Calculated properties

orthorhombic BeCd3Se2Te2 (Pmm2, #25) by r²SCAN+rVV10 → conduction-band effective mass 0.13 m_e
MoSi2C3 (Imm2) by LDA (remark: doubtful: it includes the strain energy of another functional's geometry) → E_form 0.26 eV atom⁻¹
tetragonal Cu2InRh (P4/mmm, #123) by SevenNet-l3i5 (machine-learned potential) → modulus of rigidity (Hill average) 36.95 GPa, Young's modulus (Voigt–Reuss–Hill average) 101.3 GPa, C11 161.1 GPa, C12 131.3 GPa, C13 111.8 GPa, C33 146.4 GPa
tetragonal COZr2 (P4/mmm, #123) by RPA@r²SCAN (remark: doubtful: the cell and its end members may not have kept one structure) → ZrC–ZrO mixing energy (Fm-3m endmembers as reference) -149.4 meV/atom
rhombohedral ErKS2 (R-3m, #166) by PBEsol (remark: not the ground state; without LO-TO splitting) → highest Γ-point phonon frequency 259 cm⁻¹
InGa3Sb2As2 (Amm2) by r²SCAN+D3(BJ) (remark: doubtful: it includes the strain energy of another functional's geometry) → E_form -0.26 eV atom⁻¹
tetragonal Nb2P3Ta (I41md, #109) by MACE-MPA-0 (machine-learned potential) → cell volume per atom 15.5 Å3/atom
orthorhombic ordered InP0.8Sb0.2 (Imm2, #44), biaxially strained by -1.2% in the (100) plane by r2SCAN → lowest ω_opt(Γ) (< 0 if imaginary) 42.32 cm⁻¹
orthorhombic Au2K (Imma, #74) by HISS → density of electronic states g(E) within roughly 0.2 eV on either side of the Fermi level 0.200 states/eV per atom
orthorhombic Al2As3Ga (C2221, #20), constrained to the GaAl2P3 lattice by LDA → calculated min. direct gap 1.164 eV
rhombohedral ordered Ge0.3Si0.7 (R3m, #160) by r2SCAN → lowest ω_opt(Γ) (< 0 if imaginary) 65.96 cm⁻¹
monoclinic HfSeTe2 (P21/m, #11) by r²SCAN+D3(BJ) → density of electronic states g(E) within roughly 0.4 eV on either side of the Fermi level 0.227 states/eV per atom, maximum phonon frequency at Γ (simulation cell) 206.5 cm⁻¹, HfSe3–HfTe3 mixing energy (P21/m endmembers as reference) 5.808 meV/atom
hexagonal Sb3YZn3 (P63/mmc, #194) by AM05 → density of electronic states g(E) within roughly 0.4 eV on either side of the Fermi level 0.190 states/eV per atom
tetragonal AgAu (P4/nmm, #129) by AM05 (remark: doubtful) → mean magnitude of the group velocity on the Fermi surface 11.78 10⁵ m/s
tetragonal CHf3N2V (I4mm, #107) by r2SCAN → density of electronic states g(E) within roughly 0.2 eV on either side of the Fermi level 0.476 states/eV per atom
hexagonal NSiTi2 (P63/mmc, #194) by HSE06 (remark: doubtful: it includes the strain energy of another functional's geometry) → E_form -1.29 eV atom⁻¹
tetragonal CuPt3 (I4/mmm, #139) by EAM (force field) → cell volume per atom 13.9 Å3/atom
trigonal AgH6Rb2Rh (P-3m1, #164), biaxially strained by -3% in the (0001) plane by r2SCAN → out-of-plane strain ε⊥ for the (0001) orientation 0.068 %
Co2HfSi2 (I4/mmm), at 4 GPa by WC → calculated VBM–CBM gap 0.00 eV
SrCd3C4N8 (R-3m) by r2SCAN → conduction-band effective mass 0.62 m_e
hexagonal B4CaSc (P6/mmm, #191) by HSEsol+SOC (remark: without LO-TO splitting) → highest Γ-point phonon frequency 728 cm⁻¹
Hf2V3Pt (R-3m) by r2SCAN → density of electronic states g(E) within roughly 0.2 eV on either side of the Fermi level 0.776 states/eV per atom
tetragonal GaIr2Mn (P4/mmm, #123), constrained to the Ir2ZnGa lattice by r2SCAN → magnetic moment 1.09 μ_B/atom
Ta2WAl9 (Fmmm) by MS2 (remark: doubtful: it includes the strain energy of another functional's geometry) → E_form -0.24 eV atom⁻¹